DFT results

MnSiO3 (space group R-3), -0.8% biaxial strain in the (0001) plane; OFR2; net moment: 0.00 μB/atom
Ba3O9Ti2Zr (space group No. 164); DFT (PBEsol); lowest optical phonon at the zone centre (negative if imaginary): -74.46 cm⁻¹